compound & space group & functional & bulk modulus B [GPa] \\
\hline
trigonal Ni2AuIn2 & P3m1, No. 156 & GGA-PBEsol & 128 \\